compound, symmetry, theory, result
monoclinic Sr₂(O₂)Br₃, C2/m, r²SCAN+rVV10, electron density of states mass 14 m_e; effective density of conduction states at 300 K 1.3e+21 per cm³; distance to the next conduction band of its spin 2.47 eV; hole mass 13 m_e; hole density of states mass 9.1 m_e; effective density of valence states at 300 K 6.9e+20 per cm³
CaCrP2O7, P-1, r²SCAN+U, electron density of states mass 2.4 m_e; effective density of conduction states at 300 K 9.2e+19 per cm³; distance to the next conduction band of its spin 0.00 eV; distance to the conduction bottom of the other spin 1.17 eV; hole mass 31 m_e; hole density of states mass 15 m_e
tetragonal MoSb₄O₁₂, I4/mmm, r²SCAN+U, electron density of states mass 0.47 m_e; effective density of conduction states at 300 K 8e+18 per cm³; distance to the next conduction band of its spin 0.83 eV; hole mass 4.3 m_e; hole density of states mass 8.2 m_e; effective density of valence states at 300 K 5.9e+20 per cm³
TlAgZrSeS2, P21/m, r²SCAN, electron density of states mass 3.9 m_e; effective density of conduction states at 300 K 1.9e+20 per cm³; distance to the next conduction band 0.16 eV; hole mass 0.86 m_e; hole density of states mass 1.8 m_e; effective density of valence states at 300 K 6.3e+19 per cm³
orthorhombic Zn(OH)₂ (zinc dihydroxide), P2₁2₁2₁, r²SCAN, electron density of states mass 0.43 m_e; effective density of conduction states at 300 K 7.2e+18 per cm³; distance to the next conduction band 2.37 eV; hole mass 3.5 m_e; hole density of states mass 5.2 m_e; effective density of valence states at 300 K 2.9e+20 per cm³
triclinic LiPuO₂(AsO₄), P1̄, r²SCAN, electron density of states mass 9.8 m_e; effective density of conduction states at 300 K 7.7e+20 per cm³; distance to the next conduction band of its spin 0.05 eV; distance to the conduction bottom of the other spin 0.33 eV; hole mass 7.7 m_e; hole density of states mass 8.2 m_e
monoclinic BiRuO₄, Pc, r²SCAN, electron density of states mass 2.5 m_e; effective density of conduction states at 300 K 9.9e+19 per cm³; distance to the next conduction band of its spin 0.03 eV; hole mass 1.3 m_e; hole density of states mass 2.5 m_e; effective density of valence states at 300 K 1e+20 per cm³
triclinic Sr₂FeWO₆ (SFWO), P1̄, r²SCAN+U, electron density of states mass 3.0 m_e; effective density of conduction states at 300 K 1.3e+20 per cm³; distance to the next conduction band of its spin 0.00 eV; hole mass 28 m_e; hole density of states mass 17 m_e; effective density of valence states at 300 K 1.7e+21 per cm³
tetragonal Cs₄CrS₄, P4₂/nmc, r²SCAN+rVV10, electron density of states mass 5.8 m_e; effective density of conduction states at 300 K 3.5e+20 per cm³; distance to the next conduction band of its spin 0.00 eV; hole mass 6.6 m_e; hole density of states mass 5.0 m_e; effective density of valence states at 300 K 2.8e+20 per cm³
hexagonal LaHSe, P6₃/mmc, r²SCAN, electron density of states mass 0.43 m_e; effective density of conduction states at 300 K 7e+18 per cm³; distance to the next conduction band 0.51 eV; hole mass 0.77 m_e; hole density of states mass 1.8 m_e; effective density of valence states at 300 K 6e+19 per cm³
rhombohedral LiTl₂Np₃O₁₂, R3̄m, r²SCAN, electron density of states mass 18 m_e; effective density of conduction states at 300 K 2e+21 per cm³; distance to the next conduction band 0.00 eV; hole mass 2.3 m_e; hole density of states mass 2.3 m_e; effective density of valence states at 300 K 8.6e+19 per cm³
triclinic CuHgF₃, P1̄, r²SCAN, electron density of states mass 8.5 m_e; effective density of conduction states at 300 K 6.2e+20 per cm³; distance to the next conduction band of its spin 0.04 eV; hole mass 18 m_e; hole density of states mass 13 m_e; effective density of valence states at 300 K 1.1e+21 per cm³